Calculated properties

## alpha-cristobalite SiO2 (101) surface carrying 4.9 × 10¹⁴ NH2/cm², band of the scissor of NH2 bonded to Si (the lower in wavenumber of 2 such; 4 modes per cell), cell covering 1.6 square nanometres
rev-vdW-DF2 results
remark: not checked against measurements; one of several forms of this termination
infrared intensity (per cell, field normal to the surface): 89 km/mol

## GaAs [F-43m], recoiling As atom, bonded to 4 Ga, 144-atom cell at 0 K, kicked along [0.75 0.4 1], 54° from pointing at a bonded neighbour, on a line that passes 1.3 Å from the As atom 3.8 Å ahead
r2SCAN molecular dynamics results
greatest kinetic energy of any other atom (after a recoil of 6.91 eV): 1.5 eV
greatest kinetic energy of any other atom (after a recoil of 8.29 eV): 1.5 eV
greatest kinetic energy of any other atom (after a recoil of 9.95 eV): 2.3 eV
greatest kinetic energy of any other atom (after a recoil of 11.9 eV): 1.5 eV
greatest kinetic energy of any other atom (after a recoil of 13.1 eV): 2.1 eV
greatest kinetic energy of any other atom (after a recoil of 14.3 eV): 0.8 eV

## glassy Ga2O3, reaction Ga-O + H2O → Ga-OH + H-O of one molecule with one Ga-O bond, in the product state for one representative 1.84 Å Ga–O bond, attacked Ga initially coordinated by 4 O, leaving O by 3 Ga at 114° and 114° to that bond
r2SCAN+rVV10 results
remark: a learned potential made the glass; other bonds change too; the attacked bond doesn't fully break
distance from the attacked Ga to the leaving O: 1.91 Å
distance from the attacked Ga to the molecule's O: 1.95 Å
distance from the molecule's O to the transferred H: 3.55 Å
distance from the leaving O to the transferred H: 1.00 Å

## ordered Hf0.5Zr0.5O2 [Cmmm], C on the O site, Wyckoff site 4g with 1 Hf and 2 Zr neighbors at an average distance of 2.10 Å, under the growth conditions most favorable to the defect, Δμ_C = 0 eV and Δμ_O = -4.62 eV relative to the elemental phases
r2SCAN with HSE06 band edges results
remark: the host itself is unstable; the chemical potentials are unsure; not checked against measurements
formation energy with Fermi level at valence band top (charge -2): 10.23 eV
formation energy with Fermi level in mid gap: 4.22 eV

## amorphous Si3N4 with 4.3 NH2 and 4.3 NH per 100 Å² of surface, tris(acetylacetonato)ruthenium adsorbed on a full inhibitor layer of acetic acid (bound by AcOH + NH2* → C2H3O2* + NH3; 4.3 per nm²), cell footprint 1.16 nm²
transition-state theory on optB88-vdW//r2SCAN+rVV10 results
remark: not checked against measurements; crowded by its periodic images; one patch of a glass that a learned potential made; the slab has a lower form; with estimated vibrations
Arrhenius activation energy of molecular desorption (250 °C): 1.18 eV
log10 of the rate constant of molecular desorption in s⁻¹ (150 °C): 5.2
log10 of the rate constant of molecular desorption in s⁻¹ (250 °C): 7.9
log10 of the rate constant of molecular desorption in s⁻¹ (350 °C): 9.7

## gaseous Ir(hfac)(CO)2, name: dicarbonyl(hexafluoroacetylacetonato)iridium
ωB97X-D3(BJ) results
Ir-O distance (center to ligand): 2.053 Å
Ir-C distance (center to ligand): 1.851 Å
C-Ir-C angle: 90 degrees
smallest C-Ir-O angle: 91 degrees
largest C-Ir-O angle: 179 degrees
O-Ir-O angle: 88 degrees

## amorphous In-Ga-Zn-O (In:Ga:Zn = 3:2:1), O atom (bonded to 1 In and 2 Ga at 1.88 to 2.11 Å), sample 2, generated by quenching, no defect introduced
r2SCAN with semicore states results
remark: such values missed their lab check; a learned potential made the glass
quadrupole coupling C_Q of ¹⁷O: 4.42 MHz

## W(110) + 0.9 Br nm⁻² (terrace), etch step *WBr + *Br → WBr2(g) (the W is an adatom, and takes Br from the terrace), simulation cell with a 1.13 nm² cross-section parallel to the surface
r2SCAN+rVV10 results
remark: the initial surface has a lower form
zero-point correction to the activation barrier: -0.01 eV